At the DFT (r2SCAN) level, Cu1 Ga1 S1 Se1 [Cc] shows a volume per atom of 20.1 Å^3/atom.

At the DFT (r2SCAN) level, Ba5 F20 Nb3 O3 [P6_3/m] (remark: without LO-TO splitting) shows a highest Γ-point phonon frequency of 912 cm^-1.

At the DFT (r2SCAN) level, Ca2LaVN4 [Pmn21] shows an average energy of the polar longitudinal-optic modes of 62 meV.

At the HSE06 with spin–orbit coupling level, electron transport in Ba3 Cu2 Mg2 Sb4 [P-3m1] shows a thermopower S with 1e+18 carriers/cm³ at 600 K of -549 μV/K, a thermopower S with 1e+19 carriers/cm³ at 600 K of -476 μV/K, a thermopower S with 1e+20 carriers/cm³ at 600 K of -282 μV/K and a thermopower S with 1e+21 carriers/cm³ at 600 K of -110 μV/K.